harmonic transition-state theory on RPBE//rev-vdW-DF2 predicts that cyclo[CCCCHCH]* → CCHCHCC* on Ru(10-15) has a log10 of the forward rate constant in s⁻¹ (200 °C) of 11.5, a log10 of the forward rate constant in s⁻¹ (300 °C) of 11.8, a log10 of the forward rate constant in s⁻¹ (400 °C) of 12.0 and a log10 of the backward rate constant in s⁻¹ (300 °C) of 2.2.
harmonic transition-state theory on r²SCAN+rVV10//rev-vdW-DF2 predicts that the elementary step c-(CH(O)CHCHCHCHCH)* → C6H6* + O* over Mo(111) (remark: the same calculation in rev-vdW-DF2 missed its lab check on barriers) has a log10 of the forward rate constant in s⁻¹ (200 °C) of 9.6, a log10 of the forward rate constant in s⁻¹ (300 °C) of 10.2, a log10 of the forward rate constant in s⁻¹ (400 °C) of 10.7 and a log10 of the backward rate constant in s⁻¹ (300 °C, per site at unit coverages) of -1.2.